* Ga<sub>5</sub>P<sub>2</sub>Sb<sub>3</sub> (R3m): DFT (PBEsol) volume 25.1 Å³/atom
* NaBaNb<sub>2</sub>O<sub>6</sub> (P4/mmm): DFT-LDA volume 13.0 Å³/atom
* La2YSn (P4/mmm): HSE12+SOC volume 31.0 Å³/atom
* Hf<sub>3</sub>SSe<sub>5</sub> (P3m1), under 2 GPa pressure: rVV10 volume 24.0 Å³/atom
* Ta<sub>2</sub>VC<sub>2</sub>Si (I4mm): PET-MAD-S 1.6 (machine-learned potential) volume 13.1 Å³/atom
* Al4P3As (R-3m): DFT (PBEsol) volume 16.5 Å³/atom
* K<sub>2</sub>ZnGeCl<sub>6</sub> (R3), biaxial ε<sub>∥</sub> = +3%, (10-10) plane: PET-OMAD-S (machine-learned potential) volume 31.6 Å³/atom
* La<sub>2</sub>Rh<sub>2</sub>AlSi (P4mm): TM volume 21.5 Å³/atom